We ran LAK on r2SCAN geometries on an O atom (bonded to 2 Ga and 1 Zn; 2.41 Å from the defect) at an O vacancy holding two H (charge +2; as one H on metal and a hydroxyl; the missing O was bonded to 3 Ga; nearest metals Ga at 1.9 Å, Ga at 2.0 Å, Ga at 2.1 Å, Zn at 3.0 Å and Ga at 3.1 Å) in gallium zinc oxide (amorphous, 5 Ga per 1 Zn) (remark: such values missed their lab check; a learned potential made the glass) and found that its quadrupole coupling C_Q of ¹⁷O is 4.87 MHz.
We ran HISS on an N vacancy near the interface of amorphous Al2O3 on amorphous Si3N4 (5.2 Å into the amorphous Si3N4 from interface 2, at a site bonded to 3 Si) (remark: one site in one model; the same calculation in HSE06 missed its lab check) and found that its effective correlation energy U (charge +1) is 2.33 eV, its effective correlation energy U (charge 0) is -0.28 eV and its effective correlation energy U (charge -1) is 1.09 eV.
We ran harmonic transition-state theory on rev-vdW-DF2 on CH3CH(CH3)OH* dissociation to CH3CH(CH3)O* + H* on PF3/Rh(111) with 3.0 PF3 species/nm² (1.01 nm² cell) (remark: this method missed its lab check on clean surfaces' barriers; any barrier to entering the layer is left out; may be too fast, as any rise to the separated fragments isn't counted) and found that its log10 of the reaction probability per collision from the gas (300 °C, if the layer doesn't block it) is -1.6.
When hydrolytic cleavage of the Si-O linkage of Si(CH2CH2CF3)(OH)2-OSiH3 by water, assisted by H3PO4(aq) (cluster model, low-k film or silane monolayer) (3 further explicit waters, etchant at 1 mol/L, an alternative to the lowest path found, associative path) is calculated with PBE0-D3(BJ)/SMD//B3LYP-D4 (remark: this method missed its lab check), the Gibbs energy barrier at 25 °C (largest rise from the reactants or any minimum reached first) is 96.8 kJ/mol.
When an In atom (bonded to 4 O; to 5 O without the defect; 3.75 Å from the defect) at an O vacancy (charge +2; the missing O was bonded to 1 In and 2 Ga; nearest metals In at 1.9 Å, Ga at 2.5 Å, Ga at 2.6 Å, Ga at 3.0 Å and Ga at 3.3 Å) in amorphous In-Ga-Zn oxide (In:Ga:Zn = 2:3:1) is calculated with r2SCAN (remark: not checked against measurements; a learned potential made the glass; without the cell's charged background, about 0.2 eV higher per unit of positive charge; with the core hole its sign may differ), the initial-state In 1s binding-energy shift (relative to its element's mean in the defect-free film) is 0.10 eV and the initial-state In 1s binding-energy shift (relative to the same atom without the defect) is 0.15 eV.
We ran r2SCAN on the recoil ejection of O from the surface of fluorinated rutile GeO2(110), with 5.6 terminal F and 5.6 bridging F per nm² (kick along the outward normal to the O atom, which has 3 O-Ge bonds to the surface and lies 1.85 Å below the highest atom, 1.07 nm² cell at 0 K) and found that its mean length of its O-Ge bonds to the surface (before the kick) is 1.90 Å, its Bader charge of the kicked O (before the kick) is -1.19 e and its mean Bader charge of the Ge bonded to it (before the kick) is 2.45 e.
When a complex of a vacancy and interstitial hydrogen in cubic diamond (C) (charge -2, Cs symmetry, atom: the defect's H, with 1 C as neighbours) is calculated with r2SCAN (remark: may depend on the cell's size and k-points), the on-site force constant (stiffest axis, with all other atoms held) is 26.6 eV/Å², the on-site force constant (middle axis, with all other atoms held) is 6.92 eV/Å², the on-site force constant (softest axis, with all other atoms held) is 3.72 eV/Å² and the harmonic zero-point energy with H less that with D is 89 meV.
When cubic zinc-blende GaN with 4.17% of the cations substituted by Fe (stress-free, one quasi-random Ga46Fe2N48 cell) is calculated with r2SCAN+rVV10, the effective coordination number of Ga is 4.0, the mean bond length of Ga is 1.944 Å, the effective coordination number of Fe is 4.0, the mean bond length of Fe is 1.961 Å, the effective coordination number of N is 4.0 and the mean bond length of N is 1.945 Å.